First-principles data

Compound; Symmetry; System; Theory; Density of states within about 0.2 eV of the Fermi level [states/eV per atom]
gold silver antimonide AuAgSb; #129; cell parameters taken from AuCuSb; vdW-DF2; 0.290